Computed values

Ca<sub>2</sub>Sc<sub>2</sub>O<sub>5</sub> [#63] by r2SCAN+rVV10 => formation energy -3.62 eV/atom
Sn<sub>2</sub>Ta<sub>2</sub>O<sub>7</sub> [#14] by r2SCAN => formation energy -2.42 eV/atom